Simulation summary

compound  symmetry  system  theory  result
rhombohedral MnNi  R-3m, No. 166  -  PBEsol+DMFT  largest long-lived d-shell local moment in the paramagnetic state 3.220 μB; max. d-shell μ_inst 3.464 μB
monoclinic V2Se5  C2/c, No. 15  -  PBEsol+DMFT  largest long-lived d-shell local moment in the paramagnetic state 1.069 μB; max. d-shell μ_inst 2.091 μB; mass enhancement factor 2.217
hexagonal SnMn3Ge2  P6/mmm, No. 191  -  PBEsol+DMFT  largest long-lived d-shell local moment in the paramagnetic state 2.015 μB; max. d-shell μ_inst 2.657 μB
rhombohedral Al3GaNb2  R-3m, No. 166  on the lattice of Hf2GaAl3  PBEsol+DMFT  largest long-lived d-shell local moment in the paramagnetic state 0.153 μB; max. d-shell μ_inst 1.772 μB; mass enhancement factor 1.116
rhombohedral Mo2TaN3  R32, No. 155  -  PBEsol+DMFT  largest long-lived d-shell local moment in the paramagnetic state 0.131 μB; max. d-shell μ_inst 1.683 μB; mass enhancement factor 1.105
TaPd2  Cmcm  -  PBEsol+DMFT  largest long-lived d-shell local moment in the paramagnetic state 0.013 μB; max. d-shell μ_inst 0.815 μB; mass enhancement factor 1.013
orthorhombic MoPAs  Cmc21, No. 36  -  PBEsol+DMFT  largest long-lived d-shell local moment in the paramagnetic state 0.056 μB; max. d-shell μ_inst 1.711 μB; mass enhancement factor 1.087
tetragonal CoFeS2  P-4m2, No. 115  -  PBEsol+DMFT  largest long-lived d-shell local moment in the paramagnetic state 0.216 μB; max. d-shell μ_inst 1.823 μB; mass enhancement factor 1.332
orthorhombic Cu3BaO4  Cmmm, No. 65  +1% biaxial strain in the (010) plane  PBEsol+DMFT  largest long-lived d-shell local moment in the paramagnetic state 0.457 μB; max. d-shell μ_inst 0.911 μB; mass enhancement factor 3.133
TaNb2C2  Immm  -  PBEsol+DMFT  largest long-lived d-shell local moment in the paramagnetic state 0.050 μB; max. d-shell μ_inst 1.677 μB; mass enhancement factor 1.048
tetragonal GaCuTi4  I422, No. 97  -  PBEsol+DMFT  largest long-lived d-shell local moment in the paramagnetic state 0.235 μB; max. d-shell μ_inst 1.679 μB; mass enhancement factor 1.228
tetragonal Co8Pd  I4/mmm, No. 139  -  PBEsol+DMFT  largest long-lived d-shell local moment in the paramagnetic state 0.996 μB; max. d-shell μ_inst 1.690 μB; mass enhancement factor 2.689
orthorhombic NiCaO2  Cmcm, No. 63  -  PBEsol+DMFT  largest long-lived d-shell local moment in the paramagnetic state 1.797 μB; max. d-shell μ_inst 1.855 μB
tetragonal SRO  I4/mcm, No. 140  +2% uniaxial strain along [001], other dimensions held  PBEsol+DMFT  largest long-lived d-shell local moment in the paramagnetic state 1.229 μB; max. d-shell μ_inst 1.861 μB; mass enhancement factor 2.651
rhombohedral Al4Pt2Co  R-3m, No. 166  +1.2% biaxial strain in the (0001) plane  PBEsol+DMFT  largest long-lived d-shell local moment in the paramagnetic state 0.093 μB; max. d-shell μ_inst 1.363 μB; mass enhancement factor 1.144
orthorhombic SnNi4Dy  Cmmm, No. 65  -  PBEsol+DMFT  largest long-lived d-shell local moment in the paramagnetic state 0.085 μB; max. d-shell μ_inst 1.005 μB; mass enhancement factor 1.414
MgAgAs-type NiLuSb  -  -  PBEsol+DMFT  largest long-lived d-shell local moment in the paramagnetic state 0.023 μB; max. d-shell μ_inst 0.947 μB
tetragonal Sn8Ru3Mn  P422, No. 89  -  PBEsol+DMFT  largest long-lived d-shell local moment in the paramagnetic state 3.465 μB; max. d-shell μ_inst 3.622 μB
trigonal MoHfTa2P4  P3m1, No. 156  -  PBEsol+DMFT  largest long-lived d-shell local moment in the paramagnetic state 0.102 μB; max. d-shell μ_inst 1.740 μB; mass enhancement factor 1.025
tetragonal NbWSi2  P4mm, No. 99  -  PBEsol+DMFT  largest long-lived d-shell local moment in the paramagnetic state 0.055 μB; max. d-shell μ_inst 1.704 μB; mass enhancement factor 1.040
hexagonal Ga2FeSi  P63/mmc, No. 194  -  PBEsol+DMFT  largest long-lived d-shell local moment in the paramagnetic state 0.164 μB; max. d-shell μ_inst 1.654 μB; mass enhancement factor 1.176
tetragonal potassium tetrabromopalladate(II) (K2PdBr4)  I4/mmm, No. 139  -  PBEsol+DMFT  largest long-lived d-shell local moment in the paramagnetic state 0.000 μB; max. d-shell μ_inst 0.797 μB
Ti2CN  Pmma  -  PBEsol+DMFT  largest long-lived d-shell local moment in the paramagnetic state 0.094 μB; max. d-shell μ_inst 1.507 μB; mass enhancement factor 1.106
tetragonal Ir3Fe  I4/mmm, No. 139  -  PBEsol+DMFT  largest long-lived d-shell local moment in the paramagnetic state 1.532 μB; max. d-shell μ_inst 2.294 μB; mass enhancement factor 2.088
orthorhombic V3C2N  Immm, No. 71  +1% biaxial strain in the (001) plane  PBEsol+DMFT  largest long-lived d-shell local moment in the paramagnetic state 0.203 μB; max. d-shell μ_inst 1.749 μB; mass enhancement factor 1.291
tetragonal Co2RhTi  I4/mmm, No. 139  at 4.5 GPa  PBEsol+DMFT  largest long-lived d-shell local moment in the paramagnetic state 0.370 μB; max. d-shell μ_inst 1.600 μB; mass enhancement factor 1.535
hexagonal NbTa5Te6  P-62m, No. 189  -  PBEsol+DMFT  largest long-lived d-shell local moment in the paramagnetic state 0.206 μB; max. d-shell μ_inst 1.808 μB; mass enhancement factor 1.033
hexagonal PtNbSi  P63mc, No. 186  on the lattice of HfPtSi  PBEsol+DMFT  largest long-lived d-shell local moment in the paramagnetic state 0.350 μB; max. d-shell μ_inst 1.796 μB; mass enhancement factor 1.228
cubic V3As  Pm-3n, No. 223  on the lattice of V3P  PBEsol+DMFT  largest long-lived d-shell local moment in the paramagnetic state 0.114 μB; max. d-shell μ_inst 1.833 μB; mass enhancement factor 1.232
CaLaCoCu  C2  -  PBEsol+DMFT  largest long-lived d-shell local moment in the paramagnetic state 0.260 μB; max. d-shell μ_inst 1.435 μB; mass enhancement factor 1.273
trigonal Ti2CB  P-3m1, No. 164  -  PBEsol+DMFT  largest long-lived d-shell local moment in the paramagnetic state 0.060 μB; max. d-shell μ_inst 1.522 μB; mass enhancement factor 1.075
trigonal MoTiCN  P31m, No. 157  -  PBEsol+DMFT  largest long-lived d-shell local moment in the paramagnetic state 0.197 μB; max. d-shell μ_inst 1.752 μB; mass enhancement factor 1.124